Computed values

crystal; space group; case; functional; hole deformation potential Ξ_h [eV]; AMSET input high-frequency relative permittivity; AMSET input static dielectric constant ε_0; effective polar phonon frequency in energy units [meV]; longitudinal modulus M passed to AMSET [GPa]
cesium tin oxide Cs2Sn2O3; R-3m; temperature: 300, carriers: holes, doping: 19; r2SCAN meta-GGA; 0.9; 4.4; 9.4; 25; 52